We ran r2SCAN+rVV10 on an unsupported 2-cation-layer HfO2 (-111) slab cleaved from the monoclinic P21/c phase (in-plane lattice relaxed, with areas as cut, bare) (remark: not checked against measurements; the k-mesh can miss a band edge) and found that its ionisation energy (mean of both faces) is 7.22 eV, its electron affinity (mean of both faces) is 2.40 eV and its calculated band gap (counting any surface states) is 4.8 eV. When a free-standing (100) slab of antipolar orthorhombic (Pbca) ZrO2 with 6 cation layers (indexed on a 10.1 × 5.3 × 5.1 Å cell, with 2 × (O added as a peroxide) on each face per 27 Å² cell) is calculated with r2SCAN+rVV10 (remark: the same calculation in HSE06 missed its lab check; the k-mesh can miss a band edge), the ionisation energy (from the bulk band edge, mean of both faces) is 9.43 eV. When a freestanding (011)-oriented Hf0.5Zr0.5O2 thin film 8 cation layers thick, cut from the ferroelectric orthorhombic Pca2_1 phase (polar axis c, Hf and Zr in alternate planes, with 3 HF taken up on each face per 37 Å² cell) is calculated with r2SCAN+rVV10 (remark: the same calculation in HSE06 missed its lab check; sensitive to the arrangement of H; the k-mesh can miss a band edge), the ionisation energy (from the bulk band edge, polarization's positive face) is 6.86 eV and the ionisation energy (from the bulk band edge, polarization's negative face) is 8.45 eV.